DFT results

crystal & symmetry & functional & remark & result \\
\hline
TaSrN$_2$ & #166 & a learned potential, quasi-harmonic to first order, on a structure that the potential relaxed and DFT didn't & - & direction-averaged linear CTE at room temperature (MLIP) 9.3 ×10⁻⁶ K⁻¹; average linear CTE (300–1000 K, MLIP) 10.4 ×10⁻⁶ K⁻¹; thermodynamic Grüneisen parameter at room temperature computed with a machine-learned interatomic potential 2.11; thermal pressure coefficient αK_T at room temperature (MLIP) 5.43 MPa/K; linear thermal expansion coefficient along the a axis at room temperature from a machine-learning potential 10.2 ×10⁻⁶ K⁻¹; linear thermal expansivity parallel to b at room temperature (machine-learned force field) 10.2 ×10⁻⁶ K⁻¹ \\
MoLaN$_3$ & #161 & r2SCAN, of the electrons alone, at long wavelengths & - & refractive index 3.440; birefringence δ 0.600 \\
scandium oxyiodide & #12 & r2SCAN+D4 & without LO-TO splitting & highest Γ-point phonon frequency 571 cm-1 \\
CdMg$_3$Ba$_2$ & #166 & r²SCAN & - & total magnetic moment per atom 0.00 μ_B/atom \\
GeSiAs2Se2 & Pnna & r2SCAN+rVV10 & - & theoretical density 4.50 g/cm^3; energy above the convex hull of competing phases 22 meV per atom; cohesive energy of the solid 3.66 eV atom⁻¹ \\
CuHf & #221 & r²SCAN & - & calculated electronic band gap 0.00 eV \\
Mn2Pt2Si & I4/mmm & r²SCAN & - & volume 14.4 Å3/atom \\
Sc$_2$MgO$_4$ & #62 & r²SCAN & - & calculated electronic band gap 4.38 eV \\
CaTl$_2$O$_4$ & #63 & r²SCAN & - & theoretical density 8.78 g/cm^3; energy above the convex hull of competing phases -1 meV per atom; cohesive energy of the solid 4.01 eV atom⁻¹ \\
LiMgHg2 & Fm-3m & r²SCAN & - & r2SCAN resistivity of a square wire of width 8 nm at room temperature 17.3 μΩ-cm \\
Ag$_2$NaSbO$_4$ & #13 & r²SCAN & - & total magnetic moment per atom 0.00 μ_B/atom \\
SnLi$_2$SiS$_4$ & #121 & r2SCAN+rVV10 & - & average electron effective mass 0.41 m0 \\